First-principles data

When AlN [P63mc, no. 186] (wurtzite structure, under a constant hydrostatic tension of 2 GPa, in tension along [0001], other stresses relaxed, stress and strain counted from the hydrostatic state) is calculated with DFT-r2SCAN (remark: not checked against measurements), the ideal tensile strength (first maximum of the true stress) is 40.2 GPa and the engineering tensile strain at peak stress is 15 %.

When an ordered alloy with Sn on 1 of 32 Si sites in Si [Fd-3m] (neutral Si31Sn cell of symmetry I-43m, in tension along [111], other stresses relaxed) is calculated with DFT-PBEsol (remark: not checked against measurements; earlier instabilities weren't tested), the ideal tensile strength (first maximum of the true stress) is 19.4 GPa, the engineering tensile strain at peak stress is 17.5 % and the relative change in theoretical tensile strength σ_th vs. the pure host is -3.9 %.

When Al [Fm-3m, no. 225] (in tension along [221], other stresses relaxed) is calculated with DFT-PBEsol (remark: the same calculation in r2SCAN missed its lab check), the ideal tensile strength (first maximum of the true stress) is 5.79 GPa.

When an ordered alloy with Al on 1 of 8 Ga sites in GaAs [F-43m] (neutral Ga7AlAs8 cell of symmetry F-43m, in tension along [111], other stresses relaxed) is calculated with DFT-PBEsol (remark: not checked against measurements; earlier instabilities weren't tested), the ideal tensile strength (first maximum of the true stress) is 13.0 GPa, the engineering tensile strain at peak stress is 16.2 % and the relative change in theoretical tensile strength σ_th vs. the pure host is 0.8 %.

We ran HSE06 on r2SCAN geometries on GaN [P63mc, no. 186] (wurtzite structure, under a constant hydrostatic pressure of 4 GPa, in tension along [0001], other stresses relaxed, stress and strain counted from the hydrostatic state) (remark: not checked against measurements) and found that its theoretical tensile strength (estimated at the strain of the r2SCAN stress peak) is 39.9 GPa.

When W [Im-3m, no. 229] (under a constant hydrostatic tension of 2 GPa, in tension along [100], other stresses relaxed, stress and strain counted from the hydrostatic state) is calculated with DFT-PBEsol (remark: not checked against measurements), the ideal tensile strength (first maximum of the true stress) is 29.4 GPa and the engineering tensile strain at peak stress is 15 %.